- MoSeTe (space group P63mc): PET-OMAD-S+D3(BJ) (machine-learned potential) lowest optical phonon frequency at Γ (imaginary shown as negative) 38.15 cm⁻¹
- LiAgCl2(110) surface (space group P4/mmm, tetragonal), slab thickness = 5.3 Å: HSE06@PBE calculated bandgap energy 3.2 eV
- ordered Sc0.25Al0.75N (space group Pm-3m, cubic), substitutional oxygen on the nitrogen site (next to 6 Al), doped with 25% oxygen: GGA-PBE (remark: doubtful) cell spin magnetic moment 0.114 Bohr magnetons, maximum spin magnetic moment on a single atom 0.025 Bohr magnetons
- TaGeSi(0001) surface (space group P3_212, trigonal), slab thickness = 6.7 Å: GGA-PBEsol γ_surf 2.3 J/m²
- ordered Sn0.75Si0.25 (space group P-4m2, tetragonal): PET-OMat-S (machine-learned potential) Γ-point frequency of the computational cell's topmost phonon branch 300.3 cm⁻¹, mixing energy relative to Si and Sn in the Fd-3m structure 115.6 meV/atom
- TiHfCN (space group R3m), (11-20) surface, 9.5 Å film: GGA-PBE vacuum work function 3.3 eV
- WMo (space group Cmmm), (100) surface, 7.9 Å film: SevenNet-0 (machine-learned potential) γ_surf 4.5 J/m²
- ZrMoS3Te (space group P3m1, trigonal), neutral missing sulfur atom (site 1 of 6), 36-atom supercell, referenced to the pure elements: MACE-MPA-0 (machine-learned potential) (remark: doubtful: it includes the strain energy of another functional's geometry) E_form 2.9 eV
- NbSSe (space group P-3m1, trigonal), substitutional phosphorus on the selenium site, site fraction 1/8: optB86b-vdW N(E) within ~0.4 eV of EF 0.696 states/eV per atom
- HfZrO4 (space group P-421m), neutral Hf vacancy, 24-atom cell, from the pure elements: r²SCAN (remark: doubtful: it includes the strain energy of another functional's geometry) E_form 18.2 eV
- ordered Ta0.5Nb0.5C(10-10) surface (space group P-3m1, trigonal), slab thickness = 10.8 Å: GGA-PBE vacuum work function 4.7 eV
- wurtzite AlN(11-20) surface (space group P6_3mc, hexagonal), slab thickness = 6.2 Å: CHGNet 0.3.0 (machine-learned potential) γ_surf 1.7 J/m²